DFT results

- Q³ α-cristobalite SiO₂(101) surface (4.9 SiOH nm⁻²), band of the Hf-O stretch of O bonded to Hf and Zn (mixed with the Zn-O stretch of O bonded to Hf and Zn; Si-O stretch of OH bonded to Si; one mode per cell) at the reacting site after the step Zn-O-H* + HfCl4 → Zn-O-HfCl3* + HCl (earlier: ZnMe2 binds at O-H and loses Me as CH4, then H2O replaces the grafted group's Me with OH, releasing CH4), 1.6 nm² cell: rev-vdW-DF2 (remark: the product may have lower forms) mean length of the bonds involved in the stretch 1.860 angstrom